Formula & Symmetry & Method & Electronic density of states near the Fermi level (within about 0.2 eV) [states/eV per atom] \\
\hline
Nb₄V₂Mo₃ & P3̄m1 & OFR2 & 1.065 \\